Calculated properties

According to GGA-PBEsol, orthorhombic HfZrSi2O8 in C222 (at the lattice parameters of HfZrTi2O8) has a mean NN distance of 1.893 Å and a ⟨d⟩ from the Si site to its 6 NNs of 1.908 Å.
According to r2SCAN+D3(BJ), orthorhombic CdSn2ZnO4 in Pmm2 has an a-axis lattice constant of 5.456 Å, a lattice parameter b of 5.511 Å, a unit-cell parameter c of 4.456 Å, a crystal density of 5.940 g/cm3, a mean NN distance of 2.079 Å and a minimum distance from Sn to its nearest neighbors of 2.180 Å.
According to MACE-MPA-0 (machine-learned potential), cubic CsRbAgBiCl6 in F-43m (remark: without LO-TO splitting) has an ω_max(Γ) of 263 cm-1.
According to PET-OMat-S (machine-learned potential), rhombohedral MoCuAl10 in R-3 has a stiffness matrix element C44 of 20.92 GPa, a Hill-averaged Poisson ratio of 0.366, a longitudinal sound velocity vl (polycrystalline) of 6.153 km s⁻¹, an isotropic aggregate VS of 2.832 km s⁻¹ and an elastic Debye temperature θD of 379.5 K.